First-principles data

CsI (space group P6<sub>3</sub>/mmc, #194)
functional: PBEsol
polycrystalline shear modulus in the Voigt-Reuss-Hill approximation: 1.74 GPa
aggregate Young's modulus Y (VRH): 4.84 GPa
total energy with respect to the CsCl structure type: 52.33 meV atom⁻¹
ν<sub>H</sub>: 0.393
expt.: CsI (CsCl type, Pm-3m): Poisson's ratio 0.258 (298 K, Hill average of measured single-crystal constants, ultrasonic pulse); CsI (cubic, Pm-3m): shear modulus 7.1 GPa (293 K, polycrystalline average calculated from single-crystal elastic data), Young's modulus 18 GPa (293 K, polycrystal average from single-crystal data)

YPd<sub>2</sub>ZnGa<sub>2</sub> (space group P-3m1, #164)
functional: PET-OMat-S (machine-learned potential)
polycrystalline shear modulus in the Voigt-Reuss-Hill approximation: 28.30 GPa
aggregate Young's modulus Y (VRH): 77.27 GPa
single-crystal elastic constant C11: 169.0 GPa
single-crystal elastic constant C12: 84.92 GPa
single-crystal elastic constant C13: 65.61 GPa
single-crystal elastic constant C33: 114.2 GPa

AlInGaBSb3As (space group Pm)
functional: PET-MAD-S 1.6 (machine-learned potential)
polycrystalline shear modulus in the Voigt-Reuss-Hill approximation: 31.80 GPa
aggregate Young's modulus Y (VRH): 80.41 GPa
ω<sub>max</sub>(Γ) of the simulation cell: 517.8 cm-1
ΔE<sub>mix</sub> vs. Pm AlInGaBAs<sub>4</sub> and Pm AlInGaBSb<sub>4</sub>: 51.54 meV atom⁻¹
ν<sub>H</sub>: 0.265
H<sub>V</sub> (empirical estimate): 4.801 GPa

BaLaAu<sub>2</sub>Zn<sub>2</sub> (space group P-3m1, #164)
functional: PET-OMAD-S (machine-learned potential)
polycrystalline shear modulus in the Voigt-Reuss-Hill approximation: 15.79 GPa
aggregate Young's modulus Y (VRH): 43.10 GPa
single-crystal elastic constant C11: 91.32 GPa
single-crystal elastic constant C12: 52.48 GPa
single-crystal elastic constant C13: 36.56 GPa
single-crystal elastic constant C33: 61.53 GPa

LiCu2Rh3S6 (space group R-3)
functional: PBEsol
polycrystalline shear modulus in the Voigt-Reuss-Hill approximation: 16.99 GPa
aggregate Young's modulus Y (VRH): 48.61 GPa
ω<sub>max</sub>(Γ) of the simulation cell: 414.1 cm-1
ν<sub>H</sub>: 0.431
isotropic aggregate V<sub>P</sub>: 4.840 km/s
isotropic aggregate V<sub>S</sub>: 1.686 km/s

Cd6Zn2Se5Te3 (space group P3m1)
functional: Stillinger-Weber (force field)
polycrystalline shear modulus in the Voigt-Reuss-Hill approximation: 24.86 GPa
aggregate Young's modulus Y (VRH): 64.15 GPa
single-crystal elastic constant C11: 85.24 GPa
single-crystal elastic constant C12: 34.74 GPa
single-crystal elastic constant C13: 31.93 GPa
single-crystal elastic constant C33: 90.91 GPa

Ti<sub>4</sub>PN<sub>2</sub>S (space group P-6m2, #187)
functional: MACE-MPA-0 (machine-learned potential)
polycrystalline shear modulus in the Voigt-Reuss-Hill approximation: 117.5 GPa
aggregate Young's modulus Y (VRH): 292.9 GPa
single-crystal elastic constant C11: 329.5 GPa
single-crystal elastic constant C12: 107.1 GPa
single-crystal elastic constant C13: 138.9 GPa
single-crystal elastic constant C33: 306.8 GPa

BaAl<sub>2</sub>SiSe<sub>6</sub> (space group P1, #1)
functional: PBEsol
polycrystalline shear modulus in the Voigt-Reuss-Hill approximation: 15.37 GPa
aggregate Young's modulus Y (VRH): 39.53 GPa
ω<sub>max</sub>(Γ) of the simulation cell: 431.8 cm-1
ν<sub>H</sub>: 0.286
isotropic aggregate V<sub>P</sub>: 3.388 km/s
isotropic aggregate V<sub>S</sub>: 1.853 km/s